We ran PBE on defect chalcopyrite Ga2CdTe4 (I-4) ([001] axis strained uniaxially by -0.75%) and found that its mean transverse strain is 0.311 %. We ran PBEsol on SnTiPb2O6 (P4mm) ([001] axis strained uniaxially by +1%) and found that its mean transverse strain is -0.300 %. When NaGe5 (P-421m) ([110] axis strained uniaxially by -2%) is calculated with r2SCAN, the mean transverse strain is 0.340 %. When BaHg2As2 (I4/mmm) (-1.2% uniaxial strain along [110]) is calculated with PBEsol, the mean transverse strain is 0.377 %. We ran PBEsol on ZnSiN2 (P3m1) ([1-100] axis strained uniaxially by +1.6%) and found that its mean transverse strain is -0.389 %. When CaCu5-type Cu5Gd ([11-20] axis strained uniaxially by +2%) is calculated with PBEsol, the mean transverse strain is -0.623 %. When TiZrHfGeO8 (I-4) ([001] axis strained uniaxially by +1.5%) is calculated with PBEsol, the mean transverse strain is -0.321 %. When wurtzite CdTe (P63mc) (-1% uniaxial strain along [1-100]) is calculated with PBEsol, the mean transverse strain is 0.336 %. When wurtzite CdSe ([11-20] axis strained uniaxially by +1.5%) is calculated with LDA, the mean transverse strain is -0.559 %. When hexagonal Rb3Sb ([1-100] axis strained uniaxially by -1.5%) is calculated with PBEsol, the mean transverse strain is 0.434 %. When ilmenite TiMgO3 ([11-20] axis strained uniaxially by -1%) is calculated with PBEsol, the mean transverse strain is 0.311 %. We ran PBEsol on Ti2CGe MAX phase (P63/mmc) ([0001] axis strained uniaxially by -2.25%) and found that its mean transverse strain is 0.624 %. We ran LDA on Fe3LaBa2O9 (P-3m1) ([11-20] axis strained uniaxially by -1%) and found that its mean transverse strain is 0.256 %. We ran PBEsol on CrZr10Sb5 (I422) ([110] axis strained uniaxially by +1%) and found that its mean transverse strain is -0.256 %. We ran PBE on WN2 (P63/mmc) (+2.4% uniaxial strain along [0001]) and found that its mean transverse strain is -0.586 %. We ran PBE on Nb2MgO6 (P-421m) ([110] axis strained uniaxially by +2.25%) and found that its mean transverse strain is -0.323 %. When Al2Nb3Hf3C4 (P-3m1) ([0001] axis strained uniaxially by -0.75%) is calculated with PBE, the mean transverse strain is 0.165 %. We ran PBEsol on Ruddlesden–Popper V2Sr3O7 (I4/mmm) ([001] axis strained uniaxially by -2%) and found that its mean transverse strain is 0.530 %. We ran PBE on K3NaCr2O8 (P-3m1) (-1% uniaxial strain along [0001]) and found that its mean transverse strain is 0.196 %. When GaCuO2 (R3m) ([1-100] axis strained uniaxially by -0.5%) is calculated with PBEsol, the mean transverse strain is 0.224 %. We ran PBEsol on WN (P63mc) ([0001] axis strained uniaxially by -1%) and found that its mean transverse strain is 0.369 %. We ran PBEsol on GeScInSe4 (I-4m2) ([001] axis strained uniaxially by -2%) and found that its mean transverse strain is 0.323 %. When Zn8CdMgO10 (P3m1) ([1-100] axis strained uniaxially by +2%) is calculated with PBEsol, the mean transverse strain is -0.736 %. We ran PBEsol on MoP (P-6m2) (-0.8% uniaxial strain along [0001]) and found that its mean transverse strain is 0.267 %. We ran PBEsol on ZnMgO2 (R-3m) ([0001] axis strained uniaxially by +1%) and found that its mean transverse strain is -0.236 %. We ran PBEsol on Zr2GeSiO8 (P3) (-0.75% uniaxial strain along [11-20]) and found that its mean transverse strain is 0.218 %. We ran PBE on RuBiO3 (R3c) ([0001] axis strained uniaxially by -0.75%) and found that its mean transverse strain is 0.166 %. When Ti2CN (P3m1) ([0001] axis strained uniaxially by -1.2%) is calculated with PBE, the mean transverse strain is 0.265 %. When SnMgCSe (R3m) ([11-20] axis strained uniaxially by -0.8%) is calculated with PBEsol, the mean transverse strain is 0.245 %. We ran r2SCAN on Ta2La3N3O4 (I-4m2) ([110] axis strained uniaxially by -1.5%) and found that its mean transverse strain is 0.514 %. When Fe7Ni (P-6m2) (-1% uniaxial strain along [0001]) is calculated with PBEsol, the mean transverse strain is 0.168 %. We ran PBE on Ni9Pt2Fe (P4/mmm) ([001] axis strained uniaxially by -2%) and found that its mean transverse strain is 0.778 %.